Computed values

Task: estimate the r2SCAN meta-GGA result for Mo in Im-3m (in compression along [100], other stresses relaxed).
Answer: compressive Cauchy stress at a compressive strain of 0.8% 3.29 GPa, compressive Cauchy stress at a compressive strain of 2% 8.59 GPa, compressive Cauchy stress at a compressive strain of 4% 18.0 GPa, compressive Cauchy stress at a compressive strain of 6% 27.8 GPa, compressive Cauchy stress at a compressive strain of 8% 36.7 GPa and compressive Cauchy stress at a compressive strain of 10% 41.2 GPa

Task: estimate the r2SCAN meta-GGA result for titanium disilicide in Fddd, #70 (C54 structure, axes b < a < c, in compression along [001], other stresses relaxed) (remark: past the first instability in r2SCAN).
Answer: compressive Cauchy stress at a compressive strain of 16% 84.9 GPa, compressive Cauchy stress at a compressive strain of 16.6% 85.3 GPa and compressive Cauchy stress at a compressive strain of 18% 82.9 GPa

Q: What does RPBE give for LiNbO3 in R3c (LiNbO3-type structure, in compression along [10-10], other stresses relaxed)?
A: The compressive Cauchy stress at a compressive strain of 0.8% is 1.04 GPa, the compressive Cauchy stress at a compressive strain of 2% is 2.83 GPa, the compressive Cauchy stress at a compressive strain of 4% is 6.31 GPa, the compressive Cauchy stress at a compressive strain of 6% is 10.2 GPa, the compressive Cauchy stress at a compressive strain of 8% is 14.4 GPa and the compressive Cauchy stress at a compressive strain of 10% is 18.9 GPa.

Q: What does r2SCAN meta-GGA give for molybdenum disilicide in I4/mmm, #139 (C11b, compression ∥ [110], all other σ_ij = 0)?
A: The compressive Cauchy stress at a compressive strain of 12% is 71.2 GPa and the compressive Cauchy stress at a compressive strain of 14% is 83.3 GPa.

Task: estimate the r2SCAN meta-GGA result for alumina in R-3c, #167 (corundum lattice, compressive loading in the [0001] direction, remaining stresses relaxed to zero).
Answer: compressive Cauchy stress at a compressive strain of 12% 57.9 GPa, compressive Cauchy stress at a compressive strain of 14% 67.9 GPa, compressive Cauchy stress at a compressive strain of 16% 77.8 GPa, compressive Cauchy stress at a compressive strain of 18% 87.9 GPa, compressive Cauchy stress at a compressive strain of 20% 98.1 GPa and compressive Cauchy stress at a compressive strain of 22% 108.7 GPa

Task: estimate the r2SCAN meta-GGA result for nickel monoaluminide in Pm-3m, #221 (under uniaxial compression along [100], all other stress components relaxed) (remark: past the first instability in r2SCAN).
Answer: compressive Cauchy stress at a compressive strain of 24% 136.2 GPa, compressive Cauchy stress at a compressive strain of 26% 164.8 GPa, compressive Cauchy stress at a compressive strain of 28% 194.8 GPa and compressive Cauchy stress at a compressive strain of 30% 224.1 GPa

Q: What does RPBE give for gallium nitride in P63mc, #186 (hexagonal wurtzite, compressive loading parallel to [10-10], cell otherwise free to deform)?
A: The compressive Cauchy stress at a compressive strain of 0.8% is 2.15 GPa, the compressive Cauchy stress at a compressive strain of 2% is 5.37 GPa, the compressive Cauchy stress at a compressive strain of 4% is 10.7 GPa, the compressive Cauchy stress at a compressive strain of 6% is 15.8 GPa, the compressive Cauchy stress at a compressive strain of 8% is 20.8 GPa and the compressive Cauchy stress at a compressive strain of 10% is 25.3 GPa.

Q: What does RPBE give for Co in P63/mmc (in compression along [10-10], other stresses relaxed)?
A: The compressive Cauchy stress at a compressive strain of 0.8% is 1.97 GPa, the compressive Cauchy stress at a compressive strain of 2% is 5.01 GPa, the compressive Cauchy stress at a compressive strain of 4% is 10.1 GPa, the compressive Cauchy stress at a compressive strain of 6% is 14.5 GPa, the compressive Cauchy stress at a compressive strain of 7.2% is 16.0 GPa and the compressive Cauchy stress at a compressive strain of 7.4% is 16.1 GPa.